Calculated properties

r2SCAN+U gives MnPtO4 in I41md a largest altermagnetic splitting between spin-up and spin-down bands of 0.47 eV, a mean altermagnetic spin-splitting energy ⟨ΔE⟩ of 0.077 eV and an energy by which the lowest altermagnetic ordering is favored over its best non-AM competitor of 6.3 meV per magnetic atom.
r²SCAN predicts that Na4Ca3Pb2O9 in C2/m has a magnetic moment per atom of 0.00 μB/atom.
r²SCAN predicts that Rb2V2F11 in I4/mmm (remark: the magnetic order is undecided) has a magnetic moment per atom of 0.07 μB/atom.
r²SCAN predicts that Cs2Zr5Xe3S10 in C2/m has an E_f of -1.54 eV atom⁻¹.
r²SCAN gives YPd5Al2 in I4/mmm an E_f of -0.96 eV atom⁻¹.
r²SCAN gives LuRhPb in P-62m an E_f of -0.70 eV atom⁻¹.
r²SCAN predicts that KLiMn2P2 in P4/nmm has a site magnetic moment (max.) of 3.86 μB, a saturation magnetization of 0.00 T and an energy gain of the FM state over the most stable alternative spin configuration of -491 meV per magnetic atom.
HSE predicts that Au2O3 in Fdd2 has a computed smallest direct band-gap energy Eg,dir of 2.85 eV.
r2SCAN+rVV10 gives PH5Cl4 in Cm a magnetic moment per atom of 0.00 μB/atom.
r2SCAN with independent particles and HSE06's gap predicts that RbBF4 in I4_1/amd (gap: HSE06, wavelength: 280, thickness: 500) has an ε∞ (IPA) of 1.87.
r2SCAN+U gives Mn2VSbO6 in P1 a magnetic moment per atom of 0.20 μB/atom.
r²SCAN gives AgReO4 in I41/a a computed E_gap of 2.46 eV.
an optimally tuned hybrid predicts that Na2SiN2 in Ibam has a computed E_gap of 4.70 eV.
HSE predicts that Cs2LiScBr6 in Fm-3m has a computed smallest direct band-gap energy Eg,dir of 4.39 eV.
r²SCAN gives cubic RbCdF3 in Pm-3m a cell volume per atom of 17.2 A^3/atom.
r²SCAN predicts that UFeB2 in Pnma has an E_f of -0.30 eV atom⁻¹.
r²SCAN predicts that Rb3K5O4 in Cm has a mass density of 3.09 g/cm3 and an atomisation energy per atom of 2.61 eV atom⁻¹.
r2SCAN+rVV10 predicts that Na2Ni5Co2O14 in C2 has a cell volume per atom of 10.2 A^3/atom.
HSE predicts that TlCaAgTe2 in I-4m2 has a computed smallest direct band-gap energy Eg,dir of 2.18 eV.
r2SCAN+U predicts that K2MnV2O7 in P-42_1m has a computed smallest direct band-gap energy Eg,dir of 2.46 eV.
r2SCAN+rVV10 gives KLaPt2O6 in C2/m a cell volume per atom of 17.2 A^3/atom.
r²SCAN gives NaYO2 in I4_1/amd a mass density of 4.42 g/cm3 and an atomisation energy per atom of 5.77 eV atom⁻¹.
HSE gives K2CuBi in Cmcm a computed smallest direct band-gap energy Eg,dir of 1.62 eV.
r²SCAN predicts that ScAuIn in P-62m (NM calculation) has an E_f of -0.74 eV atom⁻¹.